crystal	space group	method	shear modulus [GPa]	modulus of elasticity in tension [GPa]	Poisson's ratio (μ)	mass per unit volume [g/cm^3]	bulk modulus of elasticity [GPa]	A_U
Ni2Ba3O6	I4/mmm, tetragonal	r2SCAN+U	47.0	122	0.29	6.22	97.2	0.15
ScZr3O	Pm-3m	r²SCAN	61.5	158	0.28	5.90	120	0.23